DFT-r2SCAN predicts that Sr2Co12P7 (#174) has a magnetisation μ0M of 0.36 T and a spin polarization ratio at the Fermi level of 25 %.